Calculations on the reaction S-S + HF → S-F + H-S of one molecule with one S-S bond in amorphous GeS2 (at one 2.05 Å bond picked for a low transition state and as typical, with the attacked S bonded to 1 S and 1 Ge, and the leaving S to 1 S and 1 Ge at an angle of 100° to the bond, before the molecule comes) with r2SCAN+rVV10 (remark: a learned potential made the glass) yield a net Bader charge of the sulfur atom under attack of -0.32 e and a Bader charge on the leaving S atom of -0.31 e.